Calculated properties

[PBEsol] SbBP2 in P3m1, No. 156, lattice parameters set to AlBP2 values (remark: without LO-TO splitting): top optical phonon = 655 cm-1
[MACE-MPA-0 (machine-learned potential)] Mg4SnSiO8 in C2/m, No. 12 (remark: without LO-TO splitting): top optical phonon = 660 cm-1